Crystal; Symmetry; Case; lab value; Functional; Remark; Result
Na2TlAs; P21/m; -; -; HISS+SOC; -; calculated E_g^dir 0.723 eV
CsAgTeS3; No. 14; (001) facet, 12.2 Å thin film; -; GGA-PBEsol; -; VBM depth below vacuum 4.47 eV
RuPtNi2Al4; P4/mmm; Cu substituting for Ni (site 1 of 2), 1 in 8; -; PET-OMat-S (machine-learned potential); -; substitutional energy 0.79 eV
Pb3SnO6; R-3; In substituting for Pb (site 1 of 2), 16.7% In; -; B1WC; -; "calculated largest energy gap near the Fermi level 1.240 eV; net magnetic moment of the simulation cell (spin only) 1 μB; highest spin magnetic moment among all atomic sites 0.115 μB"
NbPt12Al3; P4/mmm; -; -; HSE06 hybrid DFT; -; DOS within ~0.4 eV of E_F 0.360 states/eV per atom
Mg2CdZnSe4; No. 121; (100) facet, 5.9 Å thin film; -; GGA-PBEsol; -; calculated E_g^dir 0.832 eV
BaSr4InAl5; No. 187; Mg incorporated on the Al sublattice (MgAl) (3-fold site), 1/20 substitution; -; r2SCAN meta-GGA; -; substitutional energy 0.53 eV
TiGe; No. 63; (001) facet, 16.5 Å thin film; -; GGA-PBEsol; -; DOS within ~0.2 eV of E_F 0.566 states/eV per atom
Sc6IrO12; R-3; neutral Sc vacancy, 38-atom cell, from the pure elements; -; r2SCAN meta-GGA; doubtful; defect formation enthalpy ΔH_f 13.39 eV
MgPb2I6; No. 12; 2D sheet, 2-layer-thick film; -; r²SCAN+D3(BJ); -; calculated bandgap energy 2.97 eV
TiPdSi; No. 62; Zn incorporated on the Pd sublattice (ZnPd), x_Zn = 12.5%; -; GGA-PBEsol; -; calculated HOMO-LUMO energy gap ΔE_HL 0.000 eV
Cd3SeTe2; No. 186; S incorporated on the Te sublattice (STe) (site 2 of 2), 1/12 substitution; -; HSE06 hybrid DFT; -; "calculated largest energy gap near the Fermi level 1.138 eV; calculated HOMO-LUMO energy gap ΔE_HL 1.138 eV"
KNa2Au3As2; R-3m; Sr substituting for Na, 1 in 8; -; PET-OMat-S (machine-learned potential); -; substitutional energy -0.88 eV
BaTeSeS; No. 25; -; -; PET-MAD-S 1.6 (machine-learned potential); -; mean atomic volume 30.2 Å³/atom
KNaCd2Sb2; No. 164; (11-20) facet, 4.8 Å thin film; -; GGA-PBEsol; -; electron affinity χ 2.90 eV
Sc5PdNi4; P4/mmm; -; -; r²SCAN+rVV10; -; DOS within ~0.2 eV of E_F 0.644 states/eV per atom
Pb4SnTe5; No. 139; (100) facet, 6.8 Å thin film; -; DFT-LDA; -; electron work function 4.53 eV
CaYPd5Ge2; No. 123; -; -; r2SCAN meta-GGA; -; "a-axis length 4.233 angstrom; lattice constant c 8.925 angstrom"
V2MoRu3; P4/mmm; neutral V-on-Ru antisite (14-fold site), 24-atom cell; -; DFT-LDA; -; DOS within ~0.4 eV of E_F 0.905 states/eV per atom
rock-salt TiC; Fm-3m; S substituting for C, 1 in 27; -; GGA-PBEsol; -; substitutional energy -0.53 eV
MgPdAu6; No. 139; (100) facet, 8.0 Å thin film; -; HSE06 hybrid DFT; doubtful: it includes the strain energy of another functional's geometry; specific surface energy 1.12 J m⁻²
IrCuAl2; Cmme; (110) surface, 4.3 Å film; -; GGA-PBEsol; -; DOS within ~0.2 eV of E_F 0.564 states/eV per atom
Ca2PtAuN; P4/mmm; S substituting for N, 1 in 8; -; GGA-PBEsol; -; DOS within ~0.4 eV of E_F 0.417 states/eV per atom
CdS; No. 160; (11-20) facet, 10.3 Å thin film; CdS (P63mc): electron affinity = 4.5 eV (n-type); r²SCAN+D3(BJ)-ATM; -; electron affinity χ 4.17 eV